Calculated properties

DFT (r2SCAN) gives an O atom (bonded to 2 Ga and 1 Zn; 3.58 Å from the defect) at an O vacancy holding one H (charge +1; as H on metal; the missing O was bonded to 1 Ga and 2 Zn; nearest metals Ga at 1.7 Å, Zn at 1.9 Å, Zn at 3.3 Å, Zn at 3.3 Å and Ga at 3.3 Å) in amorphous Ga-Zn mixed oxide with a molar Ga-to-Zn ratio of 1:2 (remark: such values missed their lab check; a learned potential made the glass) a ¹⁷O QCC (C_Q) of 4.79 MHz and a quadrupolar asymmetry parameter ηQ of 0.80.

DFT (r2SCAN) predicts that In at the Σ5 (001) twist grain boundary in fcc Rh (most favorable segregation site, 1 solute per 0.72 nm²) has a closest In-Rh separation at the solute atom of 2.79 Å, a Bader charge of solute In of 0.79 e and a Voronoi atomic volume of segregated In of 16.1 Å³.

r²SCAN on PBEsol geometries gives amorphous solid Ta₆₀Al₁₅N₂₅ (melt-and-quench method) (remark: a learned potential made the glass) a rough relative contribution of tantalum to the PDOS at the Fermi level of 93 %, a rough relative contribution of aluminum to the PDOS at the Fermi level of 2 % and a rough relative contribution of nitrogen to the PDOS at the Fermi level of 5 %.

ωB97X-D3(BJ) gives gaseous IrOCl3 a permanent electric dipole moment (μ) of 0.67 D.

TASK predicts that S on O's site near the interface of amorphous HfO2 on monolayer MoS2 (1.4 Å into the amorphous HfO2 from interface 2, at a site bonded to 3 Hf) (remark: one site in one model; a metastable level in HSE06; the glass itself may hold the carrier; a nearby site is lower; a lower state of another sort isn't counted; includes a wider rearrangement of the stack; the same calculation in HSE06 missed its lab check) has a CTL (+3/+2) referenced to the VBM of single-layer MoS₂ of 0.19 eV.

HSE06 on r²SCAN geometries predicts that an O atom (bonded to 2 In and 2 Ga; 3.63 Å from the defect) at interstitial H (charge -1; as a hydroxyl; nearest metals Ga at 2.4 Å, Ga at 2.5 Å, Zn at 2.5 Å, In at 2.7 Å and In at 2.7 Å) in In-Ga-Zn oxide (amorphous, 3:2:1 metal atomic ratio) (remark: such values missed their lab check; a learned potential made the glass; it may ionize in a larger cell; metals trap two of the electrons, and in HSE06 such forms are almost never as stable as charge +1) has a ¹⁷O QCC (C_Q) of -2.48 MHz.

RPBE-D3//r²SCAN+rVV10 gives MeSH adsorbed on bare monoclinic HfO2(-111) (molecular adsorption, coverage 0.76 nm⁻²) (remark: not checked against measurements; at best metastable, as a reacted form is lower in r2SCAN+rVV10) an adsorption energy (negative if bound) of -0.94 eV.

r²SCAN ΔSCF on r²SCAN+rVV10 geometries predicts that a surface Cu atom (bonded to 9 Cu, and to 2 C of the adsorbate; 0.2 Å above the adsorbate-free surface's top heavy atom) beside the adsorbed product of the step C5H5* → C5H4* + H* (earlier: Cp is adsorbed alone) on bare Cu(111) slab (adsorbate coverage of 1.14 per nm²) (remark: its lab check passed, but had no case like this; the product may have lower forms) has a Cu 2p3/2 BE (vs. EF, one-point calibration to experiment) of 932.58 eV, a ΔEB(Cu 2p3/2) relative to the substrate line of -0.22 eV, an initial-state part of BE(Cu 2p3/2) − BE(substrate Cu 2p3/2) of -0.33 eV and a core-hole screening contribution to the Cu 2p3/2 BE shift relative to the substrate signal of 0.11 eV.

HISS gives Hf on Zn's site near the interface of amorphous HfO2 on amorphous InGaZn4O7 (7.0 Å into the amorphous InGaZn4O7 from interface 1, at a site bonded to 4 O) (remark: one site in one model; shallow levels aren't counted) a q for E_VBM ≤ EF ≤ E_CBM in a-InGaZn₄O₇ of 2 e.

HSE06 ΔSCF on r²SCAN+rVV10 geometries gives a surface Zr atom (bonded to 6 O, and to N of the adsorbate; 1.4 Å below the adsorbate-free surface's top heavy atom; one of 2 alike) beside intact adsorbed benzotriazole on clean (1̄11)-oriented monoclinic ZrO₂ surface (adsorbate coverage of 0.75 per nm²) (remark: its lab check passed, but had no case like this; its calibration, in a metal, may not carry over; less sure for a transition metal in a compound) a Zr 3d5/2 core-level binding energy (CLBE, from the surface's pre-adsorption vacuum level, aligned to one measured peak) of 186.84 eV.

CCSD(T)//ωB97X-D3(BJ) predicts that the gas-phase dissociative ionization e⁻ + ZrCl2(OMe)2 → ZrCl(OMe)2⁺ + Cl + 2 e⁻ (remark: not checked against measurements) has a 0 K thermochemical limit for the reaction of 11.58 eV.

r²SCAN with semicore states gives an O atom (bonded to 3 In and 1 Ga at 1.91 to 2.38 Å) in amorphous In-Ga mixed oxide with a molar In-to-Ga ratio of 2:1 (pristine, quenched model 5) (remark: such values missed their lab check; a learned potential made the glass) a ¹⁷O QCC (C_Q) of -2.21 MHz.

ωB97M-V/SMD//B3LYP-D4 with 12 explicit outer waters predicts that the aqueous half-reaction [WO2F2(OH)2]²⁻ + H⁺ + e⁻ ⇌ [WOF2(OH)3]²⁻ (remark: the method's mean absolute error on like measurements is 0.19 V; a structure keeps a stray imaginary mode) has a standard redox potential (vs. SHE) of -0.34 V.

r²SCAN on HSE06 geometries predicts that a Cr_Hf center in ordered Hf₀.₅Zr₀.₅O₂ in Pc, #7 (polar orthorhombic phase, Hf and Zr in alternate (001) planes, charge -2, spin 2, about C1 symmetry, nucleus: O with 1 Hf at 2.04 Å and 2 Zr at 2.04 to 2.14 Å, 2.66 Å from the atom with the most spin) (remark: in a test radical the isotropic part was over 25% off the all-electron value) has a ¹⁷O isotropic hyperfine coupling constant of -6.49 MHz and a ¹⁷O anisotropic hfi parameter (A∥ − a)/2 of -0.80 MHz.

r²SCAN on r²SCAN+rVV10 geometries predicts that a Cl atom (in Cl2MoO; bonded to Mo, and to Ti of the surface; Cl-Mo 2.44 Å, Cl-surface Ti 2.58 Å) of reacted MoOCl4 (split into Cl2Mo (on Si and Ti), O (on Si and Ti) and 2 × Cl (on Ti)) on clean C54 TiSi₂(001) surface (adsorbate coverage of 0.64 per nm²) (remark: the thin slab distorts; the surface is metastable, as it has a lower form; other products may be lower) has a Bader atomic charge q(Cl) in the electronic ground state of -0.60 e, a QTAIM charge of Cl in the presence of the core hole, including the hole's charge of -0.04 e and a number of electrons gained by the adsorbate on core-hole formation from Bader analysis, which overestimates the charge transfer of 0.67.

rev-vdW-DF2 gives NH₂ on Ru(101̄5) with 2.4 Me-amd nm⁻² preadsorbed (1.69 nm² cell, Me-amd: N,N'-dimethylacetamidinate) a closest N(ads)–Ru(surf) contact of 2.11 Å and a nitrogen–hydrogen bond length in the adsorbate of 1.02 Å.